## gallium(III) arsenide (GaAs) (F4̄3m), perfect screw dislocation, b = 1/2⟨110⟩, line direction ⟨110⟩, lowest-energy core found, periodic dislocation dipole, core separation 20 Å
r2SCAN results
remark: not checked against measurements
shortest Ga-As bond (at the core): 2.40 Å
longest Ga-As bond (at the core): 2.60 Å
As-As bond length (at the core): 2.52 Å
Ga-Ga bond length (at the core): 2.49 Å